DFT results

- cubic RuSi (ruthenium silicide) (space group Pm$\bar{3}$m), freestanding 0.73 nm thick membrane with (100) surface orientation, made, 5-layer slab, Si-terminated on both sides: r²SCAN (remark: magnetic here, unlike the bulk, perhaps spuriously) relaxed interlayer spacing d_1,2 (layers numbered from the top) 1.454 Å, relaxed interlayer spacing d_2,3 (layers numbered from the top) 1.467 Å, relaxed interlayer spacing d_3,4 (layers numbered from the top) 1.467 Å
- hexagonal NbSi$_2$ (niobium silicide) (space group P6$_2$22), freestanding 0.37 nm thick membrane with (10$\bar{1}$0) surface orientation, made, 5-atomic-layer slab with two Si-terminated surfaces, each cleaved 0.66 Å above the underlying Si layer: r²SCAN relaxed interlayer spacing d_1,2 (layers numbered from the top) 0.895 Å, relaxed interlayer spacing d_2,3 (layers numbered from the top) 0.358 Å, relaxed interlayer spacing d_3,4 (layers numbered from the top) 0.358 Å
- hexagonal MoP (molybdenum phosphide) (space group P$\bar{6}$m2), freestanding 1.12 nm thick membrane with (10$\bar{1}$0) surface orientation, made, 8 atomic layers thick, inequivalent surfaces, P-terminated top covered by an ordered chlorine overlayer at 9.7 atoms nm⁻²: r²SCAN relaxed interlayer spacing d_1,2 (layers numbered from the top) 1.072 Å, relaxed interlayer spacing d_2,3 (layers numbered from the top) 1.837 Å, relaxed interlayer spacing d_3,4 (layers numbered from the top) 0.910 Å
- tetragonal MoSi$_2$ (molybdenum silicide) (space group I4/mmm), freestanding 0.91 nm thick membrane with (110) surface orientation, made, thickness of 4 atomic planes: r²SCAN relaxed interlayer spacing d_1,2 (layers numbered from the top) 2.218 Å, relaxed interlayer spacing d_2,3 (layers numbered from the top) 2.281 Å, relaxed interlayer spacing d_3,4 (layers numbered from the top) 2.218 Å
- cubic Ag (space group Fm$\bar{3}$m), freestanding 1.16 nm thick membrane with (110) surface orientation, made, thickness of 8 atomic planes: r²SCAN relaxed interlayer spacing d_1,2 (layers numbered from the top) 1.319 Å, relaxed interlayer spacing d_2,3 (layers numbered from the top) 1.515 Å, relaxed interlayer spacing d_3,4 (layers numbered from the top) 1.427 Å
- orthorhombic TiSi$_2$ (titanium silicide) (space group Cmcm), freestanding 0.53 nm thick membrane with (001) surface orientation, made, thickness of 3 atomic planes: r²SCAN relaxed interlayer spacing d_1,2 (layers numbered from the top) 1.789 Å, relaxed interlayer spacing d_2,3 (layers numbered from the top) 1.789 Å
- cubic CoSi (cobalt silicide) (space group P2$_1$3), freestanding 1.24 nm thick membrane with (110) surface orientation, made, 24 atomic layers thick, Si termination on both surfaces, each cut 0.58 Å above the underlying Co/Si plane: r²SCAN (remark: magnetic here, unlike the bulk, perhaps spuriously) relaxed interlayer spacing d_1,2 (layers numbered from the top) 0.590 Å, relaxed interlayer spacing d_2,3 (layers numbered from the top) 0.639 Å, relaxed interlayer spacing d_3,4 (layers numbered from the top) 0.182 Å
- cubic Pt (space group Fm$\bar{3}$m), freestanding 1.11 nm thick membrane with (110) surface orientation, made, thickness of 8 atomic planes: PBEsol relaxed interlayer spacing d_1,2 (layers numbered from the top) 1.171 Å, relaxed interlayer spacing d_2,3 (layers numbered from the top) 1.492 Å, relaxed interlayer spacing d_3,4 (layers numbered from the top) 1.356 Å
- Mo (space group Im-3m), free-standing 3.94 nm thick (100) film, 25 atomic layers: r²SCAN relaxed interlayer spacing d_1,2 (layers numbered from the top) 1.369 Å, relaxed interlayer spacing d_2,3 (layers numbered from the top) 1.645 Å, relaxed interlayer spacing d_3,4 (layers numbered from the top) 1.536 Å
- Ir (space group Fm-3m), free-standing 0.77 nm thick (100) film, 4 atomic layers, with 6.7 F atoms/nm² adsorbed in an ordered layer on the top face: r²SCAN relaxed interlayer spacing d_1,2 (layers numbered from the top) 1.870 Å, relaxed interlayer spacing d_2,3 (layers numbered from the top) 1.955 Å, relaxed interlayer spacing d_3,4 (layers numbered from the top) 1.824 Å
- cubic Cu (space group Fm$\bar{3}$m), freestanding 1.24 nm thick membrane with (111) surface orientation, made, 6 atomic planes, ordered array of 9 N adatoms per nm² on the upper surface: r²SCAN (remark: the adsorbed layer is unstable against desorbing as molecules) relaxed interlayer spacing d_1,2 (layers numbered from the top) 2.115 Å, relaxed interlayer spacing d_2,3 (layers numbered from the top) 2.065 Å, relaxed interlayer spacing d_3,4 (layers numbered from the top) 2.077 Å
- cubic CoSi$_2$ (cobalt silicide) (space group Fm$\bar{3}$m), freestanding 0.61 nm thick membrane with (111) surface orientation, made, 6-atomic-layer slab, Si-terminated on both sides, unrelaxed spacing of 0.77 Å to the subsurface Co layer, ordered N adlayer of 8.2 atoms/nm² on the top surface: r²SCAN (remark: the adsorbed layer is unstable against desorbing as molecules) relaxed interlayer spacing d_1,2 (layers numbered from the top) 1.001 Å, relaxed interlayer spacing d_2,3 (layers numbered from the top) 0.840 Å, relaxed interlayer spacing d_3,4 (layers numbered from the top) 1.456 Å
- tetragonal Al-Ti compound Al$_3$Ti (space group I4/mmm), freestanding 0.69 nm thick membrane with (112) surface orientation, made, D022 structure, 3 atomic layers: r²SCAN (remark: magnetic here, unlike the bulk, perhaps spuriously) relaxed interlayer spacing d_1,2 (layers numbered from the top) 2.288 Å, relaxed interlayer spacing d_2,3 (layers numbered from the top) 2.288 Å
- cubic Pt-Al compound PtAl (space group P2$_1$3), freestanding 0.98 nm thick membrane with (100) surface orientation, made, thickness 8 atomic layers, two mixed Al/Pt surfaces, each cut 0.92 Å above the underlying Al/Pt layer: r²SCAN relaxed interlayer spacing d_1,2 (layers numbered from the top) 0.723 Å, relaxed interlayer spacing d_2,3 (layers numbered from the top) 1.633 Å, relaxed interlayer spacing d_3,4 (layers numbered from the top) 0.838 Å
- cubic NiSi$_2$ (nickel silicide) (space group Fm$\bar{3}$m), freestanding 3.11 nm thick membrane with (111) surface orientation, made, 30 atomic planes, both surfaces ending in Si 0.78 Å above the adjacent Ni plane as cut: r²SCAN relaxed interlayer spacing d_1,2 (layers numbered from the top) 0.708 Å, relaxed interlayer spacing d_2,3 (layers numbered from the top) 0.696 Å, relaxed interlayer spacing d_3,4 (layers numbered from the top) 1.588 Å
- NiAl (space group Pm-3m), free-standing 0.74 nm thick (111) film, 9 atomic layers, both faces Al-terminated: r²SCAN relaxed interlayer spacing d_1,2 (layers numbered from the top) 0.832 Å, relaxed interlayer spacing d_2,3 (layers numbered from the top) 0.690 Å, relaxed interlayer spacing d_3,4 (layers numbered from the top) 0.928 Å
- cubic Al (space group Fm$\bar{3}$m), freestanding 1.2 nm thick membrane with (100) surface orientation, made, thickness of 6 atomic planes: r²SCAN relaxed interlayer spacing d_1,2 (layers numbered from the top) 2.012 Å, relaxed interlayer spacing d_2,3 (layers numbered from the top) 1.992 Å, relaxed interlayer spacing d_3,4 (layers numbered from the top) 1.980 Å
- tetragonal NbAs (niobium arsenide) (space group I4$_1$md), freestanding 0.59 nm thick membrane with (001) surface orientation, made, 4 atomic layers thick, inequivalent surfaces, Nb-terminated top covered by an ordered hydrogen overlayer at 8.3 atoms nm⁻²: r²SCAN (remark: magnetic here, unlike the bulk, perhaps spuriously) relaxed interlayer spacing d_1,2 (layers numbered from the top) 0.950 Å, relaxed interlayer spacing d_2,3 (layers numbered from the top) 1.971 Å, relaxed interlayer spacing d_3,4 (layers numbered from the top) 1.022 Å
- TaAs (space group I41md), free-standing 1.8 nm thick (112) film, 16 atomic layers, unlike faces with the top one Ta-terminated: r²SCAN (remark: magnetic here, unlike the bulk, perhaps spuriously) optimized spacing between atomic layers 1 and 2 counted from the top surface (negative since the layers have crossed) -0.163 Å, relaxed interlayer spacing d_2,3 (layers numbered from the top) 2.067 Å, relaxed interlayer spacing d_3,4 (layers numbered from the top) 0.554 Å
- TiSi (space group Pnma), free-standing 0.91 nm thick (010) film, 5 atomic layers: r²SCAN relaxed interlayer spacing d_1,2 (layers numbered from the top) 1.766 Å, relaxed interlayer spacing d_2,3 (layers numbered from the top) 1.832 Å, relaxed interlayer spacing d_3,4 (layers numbered from the top) 1.832 Å
- IrAl (space group Pm-3m), free-standing 3.14 nm thick (100) film, 21 atomic layers, both faces Al-terminated: r²SCAN (remark: magnetic here, unlike the bulk, perhaps spuriously) relaxed interlayer spacing d_1,2 (layers numbered from the top) 1.482 Å, relaxed interlayer spacing d_2,3 (layers numbered from the top) 1.543 Å, relaxed interlayer spacing d_3,4 (layers numbered from the top) 1.524 Å
- cubic Mo$_3$Si (molybdenum silicide) (space group Pm$\bar{3}$n), freestanding 0.46 nm thick membrane with (111) surface orientation, made, 7-layer slab, Si-terminated on both sides: r²SCAN relaxed interlayer spacing d_1,2 (layers numbered from the top) 0.660 Å, relaxed interlayer spacing d_2,3 (layers numbered from the top) 0.460 Å, relaxed interlayer spacing d_3,4 (layers numbered from the top) 0.736 Å
- cubic Nb (space group Im$\bar{3}$m), freestanding 0.48 nm thick membrane with (111) surface orientation, made, thickness of 5 atomic planes: r²SCAN relaxed interlayer spacing d_1,2 (layers numbered from the top) 0.816 Å, relaxed interlayer spacing d_2,3 (layers numbered from the top) 0.853 Å, relaxed interlayer spacing d_3,4 (layers numbered from the top) 0.853 Å
- cubic Co-Al compound CoAl (space group Pm$\bar{3}$m), freestanding 3.99 nm thick membrane with (110) surface orientation, made, thickness of 20 atomic planes: PBEsol relaxed interlayer spacing d_1,2 (layers numbered from the top) 2.012 Å, relaxed interlayer spacing d_2,3 (layers numbered from the top) 1.992 Å, relaxed interlayer spacing d_3,4 (layers numbered from the top) 1.996 Å